| compound | symmetry | case | functional | mean surface energy [J/m²] | mean tensile surface stress averaged over directions [N/m] |
|---|---|---|---|---|---|
| As1 Cr1 Rh1(11-21) slab | No. 189 | 2 As termination above 2 Cr and, on the other side, RhAs termination above Cr | r2SCAN | 1.30 | 1.9 |